Calculated properties

[SevenNet-0 (machine-learned potential)] ScNi2Zn10 (#2), point defect Sc_{Ni}^0 (site 2 of 2), 26-atom cell, from the pure elements: E_form = 0.56 eV
[rVV10] Cd2Sn3ZnO6 (#8), point defect Cu_{i}^0, 24-atom cell, from the pure elements (remark: doubtful: it relaxed to a cell whose proportions differ from the given one's by over 8%): E_form = 1.21 eV
[TM] Ta6AlGe (Pm-3), Sb substituting for Ge, 1 in 4 (remark: doubtful: it includes the strain energy of another functional's geometry): substitution energy E_sub = 0.10 eV
[SevenNet-0 (machine-learned potential)] Pb4SnS2Se3 (#166): wavenumber of the lowest-lying optical phonon at the Brillouin zone centre (negative if imaginary) = 11.80 cm-1
[SevenNet-0 (machine-learned potential)] Fe4Ni3Pt3Cu2 (I4/mmm) (remark: doubtful: it relaxed to a cell whose proportions differ from the given one's by over 8%): bulk modulus K = 133 GPa
[DFT-r2SCAN] Zn3STe2 (Imm2), (100) surface, 12.4 Å film: electron affinity = 3.34 eV
[DFT-PBEsol] In4AlGaAs2Sb4 (C222): calculated energy band gap = 0.00 eV
[r²SCAN+D3(BJ)] NpSeO5 (#11), sheet, 1 layer (remark: doubtful): cleavage energy Ecl = 0.41 J/m²
[DFT-PBEsol] MoWPt4 (#12): average volume per atom = 14.9 A^3/atom
[DFT-r2SCAN] ZrTi2Mo (#123), point defect W_{Ti}, 1 in 16: cell length a = 3.228 Å, unit-cell edge length c = 6.915 Å, average distance from the dopant site to its 13 nearest neighbors = 2.967 Å, ΔV/V (per-atom volumes) = -0.330 %
[DFT-PBEsol] Ir3Co5Ni2 (#156), point defect Au_{Ir} (next to 9 Ir and 3 Ni), 16.7% Au (remark: doubtful): spin polarization around the Fermi energy = -31.50 %, total magnetic moment per cell = 20.12 Bohr magnetons
[WC] Cu5Hg2Al (Fmmm): near-Fermi-level density of states (DOS, window half-width ≈ 0.4 eV) = 0.240 states/eV per atom
[optB86b-vdW] Cr3Rh5 (#38) (remark: doubtful: the run may have ended in a false, metastable or unconverged electronic or spin state): largest atomic spin magnetic moment = 0.000 Bohr magnetons
[DFT-PBEsol] AuCu2Zn (#47), (110) surface plane, 4.4 Å film (remark: doubtful): near-Fermi-level density of states (DOS, window half-width ≈ 0.2 eV) = 0.381 states/eV per atom
[DFT-r2SCAN] TlCr5Se8 (P-1): cell length a = 3.667 Å, unit-cell edge length b = 9.087 Å, unit-cell edge length c = 9.648 Å
[DFT-r2SCAN] Cd7BiSe8 (#8), close pair: minimum distance between the two bismuth atoms = 5.588 Å